Crystal	Space group	Case	Theory	Remark	Isotropic ¹⁷⁷Hf hyperfine coupling a [MHz]	Axial ¹⁷⁷Hf hyperfine coupling b (A∥ = a + 2b) [MHz]
monoclinic hafnium oxide	P2₁/c, No. 14	La substituting for Hf neighboring Zr substituting for Hf, charge 0, spin 1/2, about C1 symmetry, nucleus: Hf with 7 O at 2.02 to 2.29 Å, 3.89 Å from the atom with the most spin	PBEsol on HSE06 geometries	the isotropic part lacks core polarization	0.61	3.47